DFT results

* 4H-SiC (space group P63mc), Bi on Si's site, 4H polytype, hexagonal (h) Si site, charge +1, no free-carrier scattering, averaged over directions: HSE06 (partly with r2SCAN force constants) + T-matrix and Boltzmann transport (remark: the same calculation in r2SCAN missed its lab check on dopants that give free carriers; the defect's scattering is probably a little low; from a small supercell, whose images affect the defect strongly) number density of defects degrading the 300 K lattice thermal conductivity by 10% 8.3e+17 cm^-3, number density of defects degrading the 300 K lattice thermal conductivity by 50% 2.7e+19 cm^-3